Compound, Symmetry, Case, Theory, Remark, Result
La2CuGa4Al3, P-4m2, "neutral Al vacancy (5-fold site), 30-atom cell, from the pure elements", r²SCAN+rVV10, doubtful: it includes the strain energy of another functional's geometry, formation enthalpy 0.40 eV
orthorhombic BaRhIrSn2, F222, -, DFT (LDA), -, mean density of states in a window of roughly ±0.4 eV centred on EF 0.506 states/eV per atom
monoclinic In6Al3GaP10, C2, -, DFT-HSE06, -, "E_mix (ref. In3Ga2P5 and In3Al2P5, both I-4m2) 0.552 meV/atom"
hexagonal Mg14MnGa, P-6m2, "neutral N_i defect, 48-atom supercell, elemental reference states", DFT-PBEsol, -, formation enthalpy -1.44 eV
HfPd2Cu, Pmmn, "(100) surface, 4.5 Å film", r²SCAN+SOC, -, electron work function 4.54 eV
cubic CdHfF6(001), Fm-3m, 4.2 Å thick, DFT-PBEsol, -, ionization potential 9.08 eV
rhombohedral ScFe2SnO6, R3, "In_Sn defect, substituted fraction x = 1/4", DFT-HSE06, "doubtful: the cells may be in different spin or electronic states, so their differences needn't come from the stated change", total spin magnetic moment of the cell 3 Bohr magnetons
Li2MgSnSe4, Pc, -, DFT-r2SCAN, -, average electron effective mass 0.38 m_0
hexagonal ScAgSn, P6_3mc, "Sb_Sn defect, substituted fraction x = 1/12", PET-OMAD-S (machine-learned potential), -, energy of substitution -0.04 eV
trigonal Hf2W10Mo9C21, P3, intermediate pair, DFT-HSE06, -, mean density of states in a window of roughly ±0.4 eV centred on EF 0.237 states/eV per atom
monoclinic Ti3Ta2Nb2N7, Cm, "neutral v_Ta defect (site 1 of 2), 42-atom supercell, elemental reference states", mBEEF, doubtful: it includes the strain energy of another functional's geometry, formation enthalpy 2.23 eV
YAP (YAlO3), -, "La_Y defect, substituted fraction x = 1/8", DFT-HSE06, -, calculated maximum gap around the Fermi energy 7.157 eV; calculated energy gap between occupied and unoccupied states 7.157 eV